Task: estimate the HSE06 hybrid DFT result for orthorhombic InMoTe2Br (Pca21, orthorhombic).
Answer: calculated band gap 1.55 eV

Task: estimate the r2SCAN meta-GGA result for rhombohedral B5CN4 (R3m, rhombohedral).
Answer: calculated band gap 0.00 eV

Task: estimate the r2SCAN meta-GGA result for monoclinic MgW2C3 (C2/m, monoclinic).
Answer: calculated band gap 0.00 eV

Task: estimate the HSE06 hybrid DFT result for tetragonal ordered Mg0.25Zn0.75BeTe2 (P-4, tetragonal).
Answer: calculated band gap 2.81 eV